Computed values

When the Ge_Al–V_Al center in α-Al2O3 (charge 0, spin 1, about C1 symmetry, nucleus: Al with 6 O at 1.84 to 1.99 Å, 1.87 Å from the atom with the most spin, mean of 2 alike) is calculated with hybrid DFT (HSE06) (remark: the ground state is unsure; the isotropic part lacks core polarization), the a_iso(²⁷Al) is -9.79 MHz and the b(²⁷Al) = (A_∥ − A_iso)/2 is 0.65 MHz.